DD-PBE0 on HSE06 geometries predicts that the (N_O–P_Si) defect complex in quartz (silicon dioxide) (space group No. 154) (charge +1, spin 1/2, about C1 symmetry, nucleus: N with 1 P at 1.62 Å and 1 Si at 1.75 Å, part of the defect and with the most spin) has an isotropic hyperfine parameter A_iso of ¹⁴N of 31.0 MHz, a dipolar hyperfine coupling T of ¹⁴N (A∥ = A_iso + 2T) of 40.9 MHz and an atomic spin population (Voronoi partitioning) of 0.880 electrons.